Simulation summary

| Formula | Space group | Theory | Permittivity at 633 nm (ε1) | Permittivity at 633 nm (ε2) |
|---|---|---|---|---|
| ScRuPtIn | F-43m | r2SCAN meta-GGA | 2.5 | 16 |
| Zr3SbSe8 | R-3m | r2SCAN+rVV10 | 9.9 | 11 |
| Ca2Ga | Pnma | r2SCAN meta-GGA | -3.6 | 16 |
| Pd2Ag3Au4 | C2/m | r2SCAN meta-GGA | -8.7 | 13 |
| Y3ZnN | Pm-3m | r2SCAN meta-GGA | 19 | 13 |
| BaMg2Ag3 | Cmcm | r2SCAN meta-GGA | -12 | 10 |
| Sc6SnAs2Se3 | C2/m | r2SCAN meta-GGA | 4.6 | 11 |
| TaTcSi | P-62m | r2SCAN meta-GGA | 19 | 23 |
| Ni3Cu | R-3m | r2SCAN meta-GGA | -12 | 15 |
| FeNi6Rh | P-6m2 | r2SCAN meta-GGA | -12 | 32 |
| CaLaRh4Sn2 | P-6m2 | r2SCAN meta-GGA | -4.1 | 15 |
| Ga2Al | Cmmm | r2SCAN meta-GGA | -64 | 17 |
| Ca4PtN | C2/c | r2SCAN meta-GGA | -1.3 | 5.4 |
| Mg2Zn | Pnma | r2SCAN meta-GGA | -34 | 21 |
| Mg2Au3 | Fdd2 | r2SCAN meta-GGA | -16 | 21 |
| YMgSb | I4/mmm | r2SCAN+rVV10 | 4.8 | 11 |
| Sr3Rh3Zn | Cmcm | r2SCAN meta-GGA | -1.2 | 18 |
| Ca4Cu3Ge | Pmm2 | r2SCAN meta-GGA | -4.2 | 10 |
| ZrTaPd14 | P4/mmm | r2SCAN meta-GGA | -1.2 | 37 |
| ZrTi2Co | P4/mmm | r2SCAN meta-GGA | -0.59 | 24 |
| La3Au5Zn6 | Immm | r2SCAN meta-GGA | -9.2 | 18 |
| BaCaZn2Ga2 | P-3m1 | r2SCAN meta-GGA | -0.30 | 19 |
| Ba2Rh3InSn4 | P-4m2 | r2SCAN meta-GGA | -5.8 | 16 |
| Y3Pt7Au2 | R-3m | r2SCAN meta-GGA | -0.76 | 21 |